We ran RPBE//r2SCAN+rVV10 on the reaction O-SiHCl2* + H2 → O-SiH2Cl* + HCl (co-reactant's ligand exchange; following O-H* + SiHCl3 → O-SiHCl2* + HCl; the grafted Si is bonded to one O of the surface) on (101) surface of α-cristobalite SiO2 with 4.9 Q³ silanols per nm² (A_cell = 1.63 nm²) (remark: not checked against measurements) and found that its adsorption energy prior to reaction (negative values indicate binding) is 0.02 eV, its E(separated products) − E(separated reactants) is 0.87 eV, its overall reaction energy at the most favourable site found (isolated reactants → isolated products) is 0.75 eV, its energy of reaction with all products still adsorbed, relative to the isolated reactants is 0.97 eV and its energy change on desorption of the product molecule (adsorbed → gas) is -0.10 eV.
We ran r2SCAN+rVV10 on the etch step (*N)2(*NH)HfF + HF(g) → (*N)2HfF2···*NH2 (HF adding across the Hf-N back bond (to *NH); Hf in place of the reacting Si atom; the site also has a dative bond to *NH) on β-Si3N4(0001) with a mixed termination of 6.0 NH2 nm⁻² and 6.0 NH nm⁻² (A_cell = 1.50 nm²) (remark: not checked against measurements) and found that its pre-reaction adsorption energy (negative = favorable) is -0.82 eV and its product energy relative to the separated reactants is -1.74 eV.
When the etch step Br2(g) → Br (on a further Ge and a further Ge) + Br (on a further H), with the surface's Ge-Ge and Ge-H parted, which frees HBr (the first reaction of Br2 near the Ge-Ge back bond of (*Ge)(*GeH)2GeH) on hydrogen-terminated germanium (110) with one Ge-H bond per top-layer atom (A_cell = 1.36 nm²) is calculated with HSE06-D3(BJ)//r2SCAN+rVV10 (remark: not checked against measurements), the pre-reaction adsorption energy (negative = favorable) is -0.39 eV and the product energy relative to the separated reactants is -0.56 eV.
When the etch step (*Si)GeF3 + F2(g) → *SiF + GeF4(g) (F2 breaking the last Ge-Si back bond; once the site has reacted with 2 F2; Ge in place of the reacting Si atom) on F-terminated Si(100)-(2×1), one F per dimer atom (1.18 nm² slab cell) is calculated with RPBE//r2SCAN+rVV10 (remark: not checked against measurements), the pre-reaction adsorption energy, negative for a bound state is 0.14 eV.